DFT results

With DFT-r2SCAN, we obtain for the recoil ejection of HfF2 from the surface of monoclinic HfO₂(1̄11), starting from the bare surface, with 2 F put in place of O at 0.8 per nm² (collective kick of the HfF₂ unit (shared ligands in) along the surface normal, outward, 5 Hf–O and 3 F–Hf bonds to the surface, Hf at −1.23 Å relative to the highest atom, 1.31 nm² cell, 0 K) a ⟨d(Hf-O)⟩ to the surface before the kick of 2.11 Å, a ⟨d(F-Hf)⟩ to the surface before the kick of 2.32 Å, a mean Hf–F bond distance within the group prior to the kick of 2.46 Å, a pre-recoil total Bader charge of the fragment of 1.15 e, a Bader charge on the kicked Hf atom before the kick of 2.67 e and an avg. Bader charge (bonded Hf neighbors, pre-kick) of 2.64 e.